| Formula | Symmetry | Case | Method | Remark | Result |
|---|---|---|---|---|---|
| β-ZnC2O4(001) surface | - | outermost layer O, subsurface O and C | r2SCAN meta-GGA | - | specific surface energy 0.2 J m⁻² |
| orthorhombic Sr3Ga4(013) surface | Immm, No. 71 | outermost layer a half layer of Sr, subsurface Ga | r2SCAN meta-GGA | - | workfunction 3.1 eV |
| tetragonal BaMg2Sb2(101) surface | I4/mmm, No. 139 | outermost layer Sb, subsurface Mg, from the bulk band edges | HSE06 hybrid DFT | - | E_vac − E_VBM 4.8 eV |
| Pr5Si2O8(SeO3)3F | P-1 | S on F's site | r2SCAN with HSE06 band edges | further charges may be stable | FWHM at 300 K of the luminescence from electron capture by a centre of charge 0 0.70 eV |